DFT results

Task: estimate the r2SCAN ΔSCF on r2SCAN+rVV10 geometries result for a surface Zn atom (bonded to 3 O, and to O of the adsorbate; 1.4 Å below the adsorbate-free surface's top heavy atom) beside the adsorbed product of the step OH* + MeOH → OMe* + H2O on hydroxylated wurtzite ZnO(0001), with 5.6 bridging OH per nm² (coverage 0.92 per nm²) (remark: the slab has an unscreened polarization field; the slab's own field lowers the top's lines by roughly 0.2 eV against the substrate's; its calibration, in a metal, may not carry over; the product may have lower forms).
Answer: Zn 2p3/2 binding energy (referenced to the vacuum level of the adsorbate-free surface, calibrated to one measured line) 1024.33 eV